Simulation summary

Q: What does HSEsol give for vanadium incorporated on the Sn sublattice (site 1 of 2) in MgCdSn2O6 (space group R3) (substituted fraction x = 1/8)?
A: The calculated energy gap between occupied and unoccupied states is 2.389 eV, the total spin moment m_s of the cell is 1 μB and the highest spin magnetic moment among all atomic sites is 0.788 μB.

Task: estimate the PBEsol result for CdNiO2 (space group R-3m).
Answer: calculated energy gap between occupied and unoccupied states 0.000 eV

Task: estimate the PBE result for RhCo3Si4 (space group R3).
Answer: calculated energy gap between occupied and unoccupied states 0.000 eV

Q: What does PBE give for the point defect In_i^{0} in In5P4Sb (space group Cm) (30-site supercell)?
A: The calculated energy gap between occupied and unoccupied states is 0.000 eV.